- Ir2MgTa (Fm-3m, No. 225): WC DOS near EF (about ±0.2 eV) 0.917 states/eV per atom, ⟨vF⟩ 3.173 10⁵ m/s
- As4BaMg2Sr3 (Cm, No. 8): hybrid DFT (HSE06) computed bandgap energy 1.7 eV
- Y4ZrNbZn6 (C2/m): DFT (PBEsol) DOS near EF (about ±0.4 eV) 0.859 states/eV per atom
- Br2I2In2Pb (C2/m, No. 12): hybrid DFT (HSE06) computed bandgap energy 1.8 eV
- Rb2FeRuO6 (R3m): DFT (PBEsol) (remark: doubtful: the cell and its end members may not have kept one structure) E_mix (ref. RbRuO3 and RbFeO3, both R-3m) -24.95 meV atom⁻¹
- BaPbO3 (I4/mcm), on the lattice of BaZrO3: DFT (r2SCAN) (remark: doubtful: the gap is so narrow that the bands may be crossed or inverted) computed bandgap energy 0.1 eV
- Ga5InP6 (P3m1, No. 156): hybrid DFT (HSE06) ΔHf -0.5 eV atom⁻¹
- Sb2YZr (R-3m, No. 166): LDA (VWN) DOS near EF (about ±0.2 eV) 0.560 states/eV per atom, ⟨vF⟩ 4.612 10⁵ m/s
- AlGa2P2Sb (I-4m2, No. 119), at 4.5 GPa: hybrid DFT (HSE06) computed bandgap energy 1.4 eV
- InLi3 (Fm-3m, No. 225), at 3 GPa: PET-OMAD-S (machine-learned potential) lowest optical phonon frequency at Γ (imaginary shown as negative) 232.2 cm^-1
- infinite-layer CaCuO2, under uniaxial strain of +2% in the [100] direction: DFT (PBEsol) atomic volume 12 A^3/atom
- LaYCuGe (Amm2): hybrid DFT (HSE06) computed bandgap energy 0.0 eV